[PBEsol] MgZn2HgSTe3 (Amm2): average distance between Hg and its 4 nearest neighbours = 2.738 Å
[PBEsol] Cd6ZnHg3Se2Te8 (No. 6): average distance between Hg and its 4 nearest neighbours = 2.804 Å, average distance between Zn and its 4 nearest neighbours = 2.660 Å
[HSE06] Mg2Cd5HgS8 (No. 42): average distance between Hg and its 4 nearest neighbours = 2.565 Å
[r2SCAN] Hg3SSe2 (No. 9): average distance between Hg and its 4 nearest neighbours = 2.645 Å